First-principles data

- intermetallic ZrNiCuAl in P-3m1: DFT (PBEsol) lowest optical phonon at the zone centre (negative if imaginary) 125.2 cm⁻¹, resistivity from phonons at 300 K (in the basal plane) 25.47 μΩ cm, resistivity from phonons at 300 K (along c) 48.64 μΩ cm, electron-phonon coupling constant λ 0.273, electrons' mean free path at 300 K 5.874 nm
- Pt3Cd in Pm-3m: DFT (r2SCAN) lowest optical phonon at the zone centre (negative if imaginary) 110.9 cm⁻¹, electron-phonon coupling constant λ 0.472, electrons' mean free path at 300 K 6.615 nm
- Cu2GeSe2Te in Imm2: DFT (r2SCAN) lowest optical phonon at the zone centre (negative if imaginary) 53.17 cm⁻¹, mean lattice thermal conductivity at 300 K 5.805 W/(m K), mean lattice thermal conductivity at 300 K with a single isotope of each element 5.884 W/(m K)
- SrCdSi in P63/mmc, on the lattice of SrZnSi: DFT (PBEsol) lowest optical phonon at the zone centre (negative if imaginary) 61.55 cm⁻¹